Formula, Space group, System, Functional, Remark, Result
PbGaV4, P4/mmm, -, rSCAN, -, density of states within about 0.4 eV of the Fermi level 0.708 states/eV per atom
A15 InNb3, -, "lead atom occupying an indium lattice site (PbIn), site fraction 1/8", LDA, -, density of states within about 0.4 eV of the Fermi level 1.270 states/eV per atom
Sn5Ag3Ba2, C222, "yttrium atom occupying a barium lattice site (YBa), site fraction 1/6", r2SCAN, -, density of states within about 0.4 eV of the Fermi level 0.367 states/eV per atom
D019 Co3Pt, P63/mmc, "neutral Pt vacancy, 24-atom cell", r2SCAN, -, density of states within about 0.4 eV of the Fermi level 0.695 states/eV per atom; spin polarisation near the Fermi level -63.22 %; net spin moment of the cell 36.44 μB; largest spin moment on one atom 2.069 μB
In2AgSr, Cmcm, -, LDA, -, density of states within about 0.4 eV of the Fermi level 0.398 states/eV per atom
Ca2MnPd9, P4/mmm, "neutral Ca-on-Pd antisite (site 2 of 4), 24-atom cell", r2SCAN, -, density of states within about 0.4 eV of the Fermi level 0.564 states/eV per atom; spin polarisation near the Fermi level -9.67 %; net spin moment of the cell 9.781 μB; largest spin moment on one atom 4.244 μB
GaAuMg2Sr, I4mm, "silver atom occupying a magnesium lattice site (AgMg), site fraction 1/10", PBEsol, -, density of states within about 0.4 eV of the Fermi level 0.553 states/eV per atom
GaNiPt2, P4/mmm, "palladium atom occupying a platinum lattice site (PdPt), site fraction 1/16", LDA, -, density of states within about 0.4 eV of the Fermi level 0.876 states/eV per atom; net spin moment of the cell 0.000 μB; largest spin moment on one atom 0.000 μB
CdNi4Y, F-43m, -, BEEF-vdW, -, density of states within about 0.4 eV of the Fermi level 0.931 states/eV per atom
HfZr2CrN4, I-4m2, "neutral Zr-on-Hf antisite, 32-atom cell", r2SCAN, -, density of states within about 0.4 eV of the Fermi level 0.321 states/eV per atom; spin polarisation near the Fermi level 27.67 %; net spin moment of the cell 12.35 μB; largest spin moment on one atom 2.909 μB
TiRh3, Pm-3m, "Pt substituting for Ti, 1 in 8", r2SCAN, -, density of states within about 0.4 eV of the Fermi level 0.838 states/eV per atom
VCo7, Fm-3m, "Ta substituting for V, 1 in 4", AM05, doubtful, density of states within about 0.4 eV of the Fermi level 1.210 states/eV per atom; spin polarisation near the Fermi level -47.08 %; net spin moment of the cell 34.31 μB; largest spin moment on one atom 1.770 μB
Bi5Ba8Se, I-4, "neutral bismuth monovacancy (VBi) (site 2 of 2), 28 atoms per supercell", LDA, -, density of states within about 0.4 eV of the Fermi level 0.149 states/eV per atom
Zn8Cu3Sr3, Immm, -, TPSS, -, density of states within about 0.4 eV of the Fermi level 0.456 states/eV per atom
Ag4CaP2, P42/mnm, -, SCAN, -, density of states within about 0.4 eV of the Fermi level 0.156 states/eV per atom
InCuLu, P31m, "zirconium atom occupying a lutetium lattice site (ZrLu), site fraction 1/9", PBEsol, -, density of states within about 0.4 eV of the Fermi level 0.406 states/eV per atom
CmPt2, Fd-3m, "neutral platinum atom occupying a Cm lattice site (PtCm), 24 atoms per supercell", r2SCAN, -, density of states within about 0.4 eV of the Fermi level 0.535 states/eV per atom; spin polarisation near the Fermi level 2.68 %; net spin moment of the cell 49.24 μB; largest spin moment on one atom 6.580 μB
Ni3RuLa2Si4, P-4m2, "copper atom occupying a ruthenium lattice site (CuRu), site fraction 1/4", PBEsol, -, density of states within about 0.4 eV of the Fermi level 0.535 states/eV per atom
TaZr2Te6, C2/m, -, HISS, -, density of states within about 0.4 eV of the Fermi level 0.340 states/eV per atom
HfNb2IrO8, Cmmm, -, vdW-DF2, -, density of states within about 0.4 eV of the Fermi level 0.151 states/eV per atom
Ca3Cu2, P4/mbm, "Sc substituting for Ca (6-fold site), 1 in 18", HISS, -, density of states within about 0.4 eV of the Fermi level 0.562 states/eV per atom
Pd5Ti3, P4/mmm, "cadmium atom occupying a titanium lattice site (CdTi) (next to 9 Pd and 5 Ti), 16.7% Cd doping", LDA, -, density of states within about 0.4 eV of the Fermi level 0.676 states/eV per atom
Y3C, Immm, "Zr substituting for Y (site 1 of 2), 1 in 27", HISS, -, density of states within about 0.4 eV of the Fermi level 0.752 states/eV per atom
Al6AgCa, P4/mmm, "neutral aluminum monovacancy (VAl) (4-fold site), 32 atoms per supercell", PBEsol, -, density of states within about 0.4 eV of the Fermi level 0.291 states/eV per atom
ordered Ta0.5Nb1.5CN, P-6m2, -, LDA, -, density of states within about 0.4 eV of the Fermi level 0.389 states/eV per atom
Bi2NiCoZr2, P-4m2, -, HSE06, -, density of states within about 0.4 eV of the Fermi level 0.332 states/eV per atom
Zn2PdMg5, Fmmm, "copper atom occupying a palladium lattice site (CuPd), site fraction 1/4", HSE06, doubtful, density of states within about 0.4 eV of the Fermi level 0.271 states/eV per atom
Pd4Zr3P4, Immm, "tellurium atom occupying a phosphorus lattice site (TeP) (8-fold site), site fraction 1/12", MVS, -, density of states within about 0.4 eV of the Fermi level 0.375 states/eV per atom
Ti4La3LiO12, Cm, "neutral oxygen monovacancy (VO) (site 8 of 8), 40 atoms per supercell", r²SCAN+rVV10, -, density of states within about 0.4 eV of the Fermi level 0.368 states/eV per atom
Zr2WGe2, P4/mbm, "Ta substituting for Zr, 1 in 12", r²SCAN+SOC, -, density of states within about 0.4 eV of the Fermi level 0.330 states/eV per atom
Au4Ta, C2/m, "cadmium atom occupying a gold lattice site (CdAu) (site 2 of 2), site fraction 1/24", PBEsol, -, density of states within about 0.4 eV of the Fermi level 0.651 states/eV per atom
Sr2CaInN, P4/mmm, -, HSE06, -, density of states within about 0.4 eV of the Fermi level 0.630 states/eV per atom